Calculated properties

| Compound | System | Functional | Remark | Solute contribution to the specific grain boundary resistance [fΩ m²] | Area-specific resistance [fΩ m²] | Electron reflection coefficient R (mean) [%] | G/A (Landauer) [×10¹⁵ S/m²] |
|---|---|---|---|---|---|---|---|
| Mn-doped Σ5 (210)[001] symmetric tilt grain boundary in fcc Rh | sitting substitutionally on Rh positions, solute excess counted as 3.1 solute atoms per nm² | r²SCAN + Landauer transport | this method missed its lab check on pure metals' clean boundaries; what a magnetic solute adds depends strongly on the functional; may not be converged | 0.124 | 0.433 | 50.5 | 1.166 |
| Si-doped Σ7 (321)[-111] symmetric tilt grain boundary of bcc Mo | sitting substitutionally on Mo positions, solute excess counted as 5.38 solute atoms per nm² | PBEsol + Landauer transport | the same calculation in r2SCAN missed its lab check on pure metals' clean boundaries; the solute changed the boundary's structure; may not be converged | 0.406 | 1.14 | 58.5 | 0.5113 |
| interstitial O atom at the asymmetric Σ75 interface joining (3 -4 0) and (2 -11 10) faces of fcc Cu grains, 52.2° misorientation | site 31 of 96, sorted from most to least stable with an ML potential, 1.04 solute atoms nm⁻² | LAK + Landauer transport | the same calculation in r2SCAN missed its lab check on pure metals' clean boundaries | 0.106 | 0.308 | 26.4 | 0.8583 |
| P at the Σ7 (21-30)[0001] symmetric tilt grain boundary in hcp Ru | substituting for Ru, 1.64 solute atoms per nm² | r²SCAN + Landauer transport | this method missed its lab check on pure metals' clean boundaries; the solute changed the boundary's structure; may not be converged | 0.119 | 0.695 | 50.5 | 0.7266 |